bare monoclinic ZrO2(-111), surface Zr atom (bonded to 6 O, and to F of the adsorbate; 1.2 Å below the adsorbate-free surface's top heavy atom) beside intact adsorbed CF4, coverage 0.75 per nm²; r2SCAN on r2SCAN+rVV10 geometries; Zr Bader charge (ground state) 2.64 e; atoms-in-molecules (AIM) charge on Zr with the core vacancy present and its charge counted 2.67 e